We ran ωB97X-D3(BJ) on gaseous Ru(CO)3(py) (name: tricarbonyl(pyridine)ruthenium) and found that its min. Ru-C distance (centre to ligand) is 1.862 Å, its largest Ru–C separation between centre and ligand is 1.906 Å, its Ru–N distance is 2.158 Å, its minimum C-Ru-C angle is 89 degrees, its widest C–Ru–C angle is 138 degrees and its C-Ru-N bond angle (min.) is 92 degrees.